| Compound | Space group | System | Functional | Remark | Result |
|---|---|---|---|---|---|
| SrIrCoB2 | I-4m2 | - | r2SCAN | - | unit-cell edge length a 3.765 Å; c 10.65 Å; crystal density 7.932 g/cm^3; avg. NN distance r_NN 2.285 Å |
| BaCu2S2 | I4_1/amd | (001) biaxial strain, ε = -1% | r2SCAN | - | unit-cell edge length a 6.332 Å; c 12.30 Å; crystal density 4.425 g/cm^3; avg. NN distance r_NN 2.346 Å; min. Cu–1NN distance 2.140 Å; maximum distance from Cu to its first-shell neighbors 2.140 Å |
| PtAg3 | Pm-3m | - | r2SCAN | - | unit-cell edge length a 4.052 Å; crystal density 12.95 g/cm^3; avg. NN distance r_NN 2.865 Å; min. Pt–1NN distance 2.865 Å; maximum distance from Pt to its first-shell neighbors 2.865 Å |
| SbRhF6 | R-3 | - | r2SCAN | doubtful | unit-cell edge length a 5.248 Å |
| Sr2GaSi3 | Pmm2 | - | r2SCAN | - | unit-cell edge length a 4.181 Å; b lattice parameter 4.705 Å; c 7.082 Å; crystal density 3.925 g/cm^3; avg. NN distance r_NN 2.676 Å |
| MgCd2SSe2 | Immm | - | r2SCAN | - | unit-cell edge length a 3.922 Å; b lattice parameter 5.537 Å; c 11.80 Å; crystal density 5.692 g/cm^3; avg. NN distance r_NN 2.728 Å |
| Hf2NbRh6Zn3 | Immm | -1.5% strain applied along the [010] axis | r2SCAN | - | unit-cell edge length a 4.420 Å; b lattice parameter 6.102 Å; c 13.26 Å; crystal density 11.74 g/cm^3; avg. NN distance r_NN 2.665 Å; min. Rh–1NN distance 2.648 Å |
| AgTl2AsS2 | I-4m2 | at 1 GPa | r2SCAN | - | unit-cell edge length a 4.269 Å; c 17.71 Å; crystal density 6.747 g/cm^3; avg. NN distance r_NN 2.574 Å; average of the 4 shortest interatomic distances from the Tl site 2.629 Å |
| NiY2SiO6 | R-3 | - | HSE06 | - | unit-cell edge length a 5.328 Å; c 12.50 Å; crystal density 5.845 g/cm^3; avg. NN distance r_NN 1.896 Å; average distance between Y and its 3 nearest neighbours 2.223 Å |
| Ta3In | P4/mmm | +1.6% strain applied along the [001] axis | r2SCAN | - | unit-cell edge length a 3.416 Å; c 6.455 Å; crystal density 14.50 g/cm^3; avg. NN distance r_NN 2.868 Å; min. In–1NN distance 2.986 Å; maximum distance from In to its first-shell neighbors 3.416 Å |
| In3Ga2Al2As7 | I-4m2 | - | HSE06 | - | unit-cell edge length a 4.140 Å; c 41.18 Å; crystal density 5.000 g/cm^3; avg. NN distance r_NN 2.518 Å |
| InGaSSe | C2/m | - | r²SCAN+rVV10 | - | unit-cell edge length a 10.72 Å; b lattice parameter 3.852 Å; c 10.00 Å; crystal density 5.033 g/cm^3; avg. NN distance r_NN 2.504 Å; conventional unit-cell parameter β 109.2 deg |
| Si3GeSn2 | P3m1 | (0001) biaxial strain, ε = -1.5% | HSE06 | - | unit-cell edge length a 4.077 Å; c 10.22 Å; crystal density 4.451 g/cm^3; avg. NN distance r_NN 2.460 Å; min. Ge–1NN distance 2.471 Å; maximum distance from Ge to its first-shell neighbors 2.651 Å |
| Cs3TeO3F3 | R3 | - | r2SCAN | - | unit-cell edge length a 6.742 Å; crystal density 4.847 g/cm^3; avg. NN distance r_NN 2.268 Å |
| aluminum orthoniobate (AlNbO4) | Cmmm | (100) biaxial strain, ε = -1% | HSE06 | - | unit-cell edge length a 6.370 Å; b lattice parameter 6.425 Å; c 2.947 Å; crystal density 5.064 g/cm^3; avg. NN distance r_NN 1.924 Å; min. Al–1NN distance 1.916 Å |
| CdIn2S2Se2 | C2 | - | r2SCAN | - | unit-cell edge length a 8.187 Å; b lattice parameter 11.38 Å; c 5.811 Å; crystal density 4.815 g/cm^3; avg. NN distance r_NN 2.528 Å; conventional unit-cell parameter β 134.1 deg |